{"compound": "Cd2SiGeAs4", "space_group": "#82", "method": "DFT (LDA)", "bulk modulus [GPa]": 68}
{"compound": "InAl2N3", "space_group": "Cmc21", "method": "DFT (r2SCAN)", "bulk modulus [GPa]": 184}
{"compound": "Hf2Se3S", "space_group": "#8", "method": "PET-OMat-S+D3(BJ) (machine-learned potential)", "bulk modulus [GPa]": 38}
{"compound": "In3P2As", "space_group": "I-4m2", "method": "DFT (PBE)", "bulk modulus [GPa]": 57}
{"compound": "Zn2CdF2Br4", "space_group": "I4/mmm", "method": "PET-MAD-S 1.6 (machine-learned potential)", "bulk modulus [GPa]": 39}
{"compound": "InGa4P2As3", "space_group": "#160", "method": "GFN1-xTB (tight binding)", "bulk modulus [GPa]": 63}
{"compound": "Al5GaAs6", "space_group": "#157", "method": "PET-MAD-S 1.6 (machine-learned potential)", "bulk modulus [GPa]": 68}
{"compound": "zinc-blende SiGe", "space_group": "#216", "method": "DFT (PBE)", "bulk modulus [GPa]": 74}